DFT results

Task: estimate the r2SCAN+U shifted to the HSE06 gap result for actinium iron neptunium oxide (Ac2FeNpO8) (P-1).
Answer: calculated absorption onset relative to the band gap 0.08 eV, energy at which direct absorption first reaches 10 per micrometre 3.42 eV, linear absorption coefficient (direct transitions, 589 nm) 0.00 per μm and maximum theoretical PV efficiency for a 0.5-micrometer-thick absorber (direct absorption only) 13.6 %

Q: What does r2SCAN shifted to the HSE06 gap give for barium copper gallium sulfide (BaCu3GaS4) (P3221)?
A: The calculated absorption onset relative to the band gap is 0.05 eV, the energy at which direct absorption first reaches 10 per micrometre is 3.20 eV, the linear absorption coefficient (direct transitions, 589 nm) is 0.00 per μm and the maximum theoretical PV efficiency for a 0.5-micrometer-thick absorber (direct absorption only) is 13.7 %.